C20H15N2OP (P-1) by hybrid DFT (HSE06) => theoretical band gap 3.81 eV
tetragonal F6 Fr2 Na1 Ni1 (I4/mmm) by hybrid DFT (HSE06) => theoretical band gap 3.13 eV
orthorhombic Al2 Mn1 O8 W1 (Cmmm) by hybrid DFT (HSE06) => theoretical band gap 2.32 eV
monoclinic I6 Pa1 Sn1 (C2/m) by hybrid DFT (HSE06) => theoretical band gap 2.68 eV